DFT results

compound	case	method	remark	potential energy referenced to the undisturbed surface and a distant projectile [eV]
bare W(100) slab	one impact of a neutral 15 eV He atom, incident along the normal, on a line that passes 1.63 Å from W at the top and 1.06 Å from W 1.5 Å below the top, slab at 0 K, at the moment of the greatest force on the projectile	r²SCAN+rVV10 on r²SCAN geometries	not checked against measurements; one trajectory, not a mean	12.96
(0001) graphite surface	one impact of a neutral 5 eV Ar atom, incident at 45° from the normal, on a line that passes 1.42 Å from C at the top and 0.43 Å from C at the top, slab at 0 K, at the moment of the greatest force on the projectile	PBEsol on r²SCAN geometries	not checked against measurements; one trajectory, not a mean	1.59
Si(100)-(2×1), with one F on each dimer atom	one impact of a neutral 25 eV Ar atom, incident along the normal, aimed at a point 0.1 Å from the highest atom, which is F, on a line that passes 0.11 Å from F 1.5 Å above the top and 0.60 Å from Si at the top, slab at 0 K, at the moment of the greatest force on the projectile	PBEsol on r²SCAN geometries	not checked against measurements; one trajectory, not a mean	11.10
bare Pt(111) slab	one impact of a neutral 6.8 eV Xe atom, incident at 45° from the normal, on a line that passes 1.40 Å from Pt at the top and 1.12 Å from Pt at the top, slab at 0 K, at the moment of the greatest force on the projectile	r²SCAN+rVV10 on r²SCAN geometries	not checked against measurements; one trajectory, not a mean	2.39
non-crystalline SiO2 having 1.4 free OH groups per nm² of surface	one impact of a neutral 50 eV Ar atom, incident at 30° from the normal, on a line that passes 1.84 Å from O 1.0 Å below the top and 1.53 Å from O 2.8 Å below the top, slab at 0 K, at the moment of the greatest force on the projectile	RPBE on r²SCAN geometries	not checked against measurements; one trajectory, not a mean; a learned potential made the glass	19.30
bare m-HfO2(-111) surface	one impact of a neutral 25 eV Cl atom, incident along the normal, aimed at a point 0.1 Å from the highest Hf atom, on a line that passes 1.69 Å from O at the top and 0.10 Å from Hf 0.9 Å below the top, slab at 0 K, at the moment of the greatest force on the projectile	RPBE on r²SCAN geometries	not checked against measurements; one trajectory, not a mean	21.34